Calculated properties

rev-vdW-DF2 run on adsorbate-free Au(111) surface, ordered monolayer of the alkyne C6H10 (R-C≡CH → RCC* + ½ H2, R = butyl), 2-molecule cell, 3.92 molecules/nm² (remark: not checked against measurements; without the herringbone reconstruction) finished: reaction energy per molecule relative to the uncoated surface and gas-phase molecules (negative = favorable) = -0.13 eV, reaction energy per unit area relative to the uncoated surface and gas-phase molecules (negative = favorable) = -0.5 eV/nm², work function Φ of the uncoated substrate = 5.50 eV
PBEsol ΔSCF on r2SCAN geometries run on cubic magnesium monoxide (Fm-3m, No. 225), gallium–sodium defect pair (Ga_Mg–Na_Mg), charge 0, atom: Na with 6 O at 2.20 to 2.22 Å, part of the defect (remark: such values missed their lab check, which had only other elements) finished: ΔE_B(Na 1s) relative to Na_Mg (q = -1) = 0.44 eV
r2SCAN with half a core hole run on amorphous In-Ga-Zn oxide (In:Ga:Zn = 2:1:3), O atom (neighbours In at 2.04 Å (which has 4 O), In at 2.13 Å (5 O), In at 2.18 Å (6 O)), defect-free, quenched sample 3, 1 eV broadening, energy scale calibrated to ZnO's measured peak (remark: such values missed their lab check; a learned potential made the glass) finished: X-ray absorption onset E_onset at the O K edge (0.25 Mb criterion) = 530.71 eV, normalized first moment of the O K-edge XAS spectrum over 528–548 eV = 538.07 eV, E_peak (O K-edge XAS, peak 1 of 3) = 532.0 eV, photon energy of O K-edge absorption peak 2 of 3 = 534.4 eV, energy of the 3rd of 3 absorption maxima at the oxygen K edge = 538.0 eV
r2SCAN on r2SCAN+rVV10 geometries run on bare InAs(110), Hf atom (in Cl3Hf; bonded to 3 Cl, and to As of the surface) of the adsorbed product of the step HfCl4 → HfCl3* + Cl*, coverage 0.64 per nm² (remark: the product may have lower forms) finished: Q_Bader of Hf (ground state) = 2.14 e
r2SCAN meta-GGA run on amorphous oxide of In and Ga in the atomic ratio 1:1, O atom (bonded to 3 In and 1 Ga at 2.00 to 2.19 Å), melt-quench model no. 5, without defects (remark: such values missed their lab check; a learned potential made the glass) finished: nuclear quadrupole coupling constant C_Q of ¹⁷O = 2.20 MHz, η (EFG) = 0.17
rev-vdW-DF2 run on Cu(P(CH3)3)(acac) adsorbed on Al-terminated θ-CuAl2(001) precovered with 21.9 Cu per nm², 1.83 nm² cell, acac: acetylacetonate (remark: the surface itself rearranges; a bond is so stretched that an adsorbate may be little more than its pieces; the layer rearranges into a lower form than its reference; an adsorbed state may be short-lived; it may split as it lands; the layer is metastable) finished: C–P bond distance in the adsorbate = 1.83 Å
r2SCAN on r2SCAN+rVV10 geometries run on hydroxylated monoclinic HfO2(-111), with 2.3 terminal OH and 2.3 bridging OH per nm², N atom (in C6H17HfN3; bonded to 2 C and Hf) of the adsorbed product of the step O-Hf(NMe2)3* + O → O-Hf(NMe2)2(NMeCH2)* + OH (earlier: Hf(NMe2)4 binds at O-H and loses NMe2 as HNMe2), coverage 0.76 per nm² (remark: the product may have lower forms) finished: Q_Bader of N (ground state) = -1.30 e, N Bader charge (core-hole state, incl. hole charge) = -1.20 e, increase in the adsorbate's Bader electron population with the core hole (an overestimate of the charge transfer) = 0.20
PBEsol at r2SCAN's lattice run on alpha-quartz germanium(IV) oxide, hydrogen–hydrogen defect pair (H_i–H_i), charge 0, C2 symmetry, local vibrational mode: the highest of 5, mainly a stretch of H-H finished: wave number within the harmonic approximation = 4175 cm-1
RPBE + harmonic transition-state theory on rescaled rev-vdW-DF2 geometries and vibrations run on N migration (outward) at NiSi2(111) (Si termination), 5.9 N/nm² adlayer (3 per cell), initial state: weakest-bound atom at its most stable site up to 2.58 Å deep, final state: at its most stable surface site, others adsorbed throughout (remark: not checked against measurements; the layer reconstructs the surface, and other reconstructions may be lower; a whole plane shifted sideways, so it may depend on the slab's size; the saddle leads to a state with a displaced host atom) finished: log10 of the rate coefficient in 1/s at 200 °C = 0.1, log10 of the rate coefficient in 1/s at 300 °C = 2.4, log10 of the rate coefficient in 1/s at 400 °C = 4.0
r2SCAN on r2SCAN+rVV10 geometries run on bare (10-10) facet of hexagonal wurtzite ZnO, surface Zn atom (bonded to 3 O, and to N of the adsorbate; 0.1 Å above the adsorbate-free surface's top heavy atom) beside the adsorbed product of the step SiH3* → SiH2* + H* (earlier: SiH3(NiPr2) dissociates at its bond to NiPr2), 0.75 nm⁻² coverage (remark: the product may have lower forms) finished: Q_Bader of Zn (ground state) = 1.24 e, Zn Bader charge (core-hole state, incl. hole charge) = 1.79 e
HSE06 on r2SCAN geometries run on amorphous phase of In-Ga-Zn-O with 1:4:1 cation stoichiometry, Ga atom (neighbours O at 1.89, 1.93, 2.02 and 2.06 Å; H at 1.60 Å; nearest metal In at 3.05 Å; 1.6 Å from the defect) at an O vacancy holding one H (charge +1; as H on metal; the missing O was bonded to 2 Ga; nearest metals Ga at 1.8 Å, Ga at 2.4 Å, Zn at 2.7 Å, Ga at 2.9 Å and Zn at 3.0 Å) (remark: such values missed their lab check; a learned potential made the glass) finished: NQCC C_Q for Ga-71 = -19.6 MHz, η (EFG) = 0.38
LC-ωPBE-D3(BJ)/SMD//B3LYP-D4 run on OH⁻ cleavage of Si-O in Si(C6H5)(OH)2-OSiH3(aq), a cluster model of a low-κ film or a silane monolayer, associative pathway, 3 additional explicit waters, etchant concentration 1 mol/L (remark: this method missed its lab check) finished: largest free energy barrier at 25 °C measured from the reactants or any preceding minimum = 44.7 kJ/mol, log10(k_Eyring/s⁻¹) per bond at 25 °C with 1 mol/L etchant = 5.0
r2SCAN meta-GGA run on cubic scandium trialuminide (Pm-3m, No. 221), zirconium substitutional on aluminum finished: q_Bader(Zr) = 0.49 e, μ(Zr) = 0 μ_B, V_rel = 13.7 Å³, minimum Zr-Al distance = 2.88 Å, minimum Zr-Sc distance = 2.98 Å
RPBE run on Mo/Co(0001) (single Mo adatom, 0.25 ML C) (remark: not checked against measurements; the adatom is metastable, as it's lower once it enters or rearranges the surface; it may sink or react before it hops; the added element's arrangement is assumed) finished: E_a for hopping along the fast-diffusion direction = 1.603 eV
r2SCAN molecular dynamics run on rearranged form of bare β-Si3N4(0001), one impact of a neutral 50 eV Ar atom, incident at 55° from the normal, on a line that passes 0.82 Å from N 0.5 Å below the top and 1.53 Å from Si 1.9 Å below the top, slab at 0 K, depths below the host's highest atom, negative above it (remark: one trajectory, not a mean) finished: E_kin of the projectile at 0.8 fs = 50.03 eV, E_kin of the projectile at 5 fs = 50.04 eV, E_kin of the projectile at 9.2 fs = 50.03 eV, E_kin of the projectile at 13.4 fs = 49.99 eV, E_kin of the projectile at 17.6 fs = 49.91 eV, E_kin of the projectile at 21.7 fs = 49.62 eV
DD-r2SCAN run on diamond cubic elemental silicon (Fd-3m, No. 227), arsenic–antimony defect pair (As_Si–Sb_Si), total magnetic moment 0 μB for q = +2 and 1 μB for q = +1 (remark: the pair isn't bound at some charges; such values missed their lab check) finished: FWHM at 0 K of the luminescence from electron capture by a centre of charge +2 = 0.06 eV, emission linewidth at 0 K for hole capture by the +1 charge state = 0.13 eV
r2SCAN+rVV10 run on MgF2(110) slab, ligand transfer F* + Ga(NMe2)3 → NMe2* + GaF(NMe2)2, which hands NMe2 to a top Mg atom (originally bonded to 5 F), in-plane supercell area: 1.58 nm2 (remark: not checked against measurements) finished: adsorption energy before reaction (negative if bound) = -2.29 eV, energy change of reaction, separated reactants to products after desorption = 1.76 eV, reaction energy from the separated reactants to the adsorbed products, before desorption = -0.54 eV, desorption energy of the product molecule = 2.30 eV
r2SCAN on r2SCAN+rVV10 geometries run on amorphous Si28B6P4O75 (BPSG, 3 B : 2 P : 14 Si), reaction B-O + CH3OH → B-OCH3 + H-O of one molecule with one B-O bond, lowest-lying among such bonds considered (remark: barely checked against measurements; the glass is a bond-switching model; probably about 0.2 eV too low, to judge by coupled cluster on molecules) finished: E_TS (vs. free gas + empty glass) = 0.67 eV
B3LYP-D4/C-PCM run on the second transition state in the aqueous cleavage of the Si-Si bond of SiH(SiH3)2-SiH3 (a cluster model of silicon) by HF2⁻, 2 further explicit waters, etchant at 1 mol/L, associative path; at this point: Si-Si breaks finished: d(Si–Si) for the bond to the leaving group = 2.763 Å, imaginary frequency magnitude = 122 cm-1
PBEsol on HSE06 geometries run on sapphire (aluminum(III) oxide), osmium substitutional on aluminum, charge -2, spin 1/2, about C1 symmetry, nucleus: Os with 6 O at 2.08 to 2.39 Å, part of the defect and with the most spin (remark: transition-metal guests' couplings missed their lab check; this charge is never the stable one; the orbital term is left out, and may be large; the isotropic part lacks core polarization) finished: ¹⁸⁹Os hyperfine anisotropy (A_∥ − A_iso)/2 = 51.7 MHz
HSE06+D3(BJ)//r2SCAN+rVV10 run on Ta/GaN(10-10) (single adatom, bare surface) (remark: the same calculation in r2SCAN+rVV10 missed its lab check on metal adatoms; the adatom is metastable, as it's lower once it enters or rearranges the surface) finished: energy of adsorption from the free atom (negative for stable adsorption) = -5.899 eV
LAK ΔSCF on r2SCAN geometries run on amorphous In-Ga oxide (In:Ga = 2:1), O atom (neighbours Ga at 1.88 Å (which has 4 O), In at 2.13 Å (5 O), In at 2.23 Å (5 O), In at 2.53 Å (6 O); 1.82 Å from the defect) at an O vacancy (charge +2; the missing O was bonded to 1 In and 2 Ga; nearest metals Ga at 2.1 Å, Ga at 2.2 Å, In at 2.3 Å, Ga at 3.2 Å and In at 3.5 Å) (remark: not checked against measurements; a learned potential made the glass; without the cell's charged background, about 0.2 eV higher per unit of positive charge) finished: O 1s BE shift vs. mean O BE of the defect-free film = 0.45 eV
DFT (PBEsol) run on P21/c HfO2 with 6.25% of the cations replaced by Al and 3.12% by Mo, 0 GPa, Hf29Al2MoO64 quasirandom supercell, single configuration (remark: not checked against measurements) finished: average high-frequency dielectric constant ε_∞ = 5.04
PBE0-D3(BJ)//ωB97X-D3(BJ) run on gas-phase abstraction pathway from RhH(CO)4 + NH2 to Rh(CO)4 + NH3 (remark: the same calculation in ωB97M-V missed its lab check on activation energies) finished: enthalpy barrier at 298 K with respect to the free reactants on the doublet potential energy surface = -7.7 kJ/mol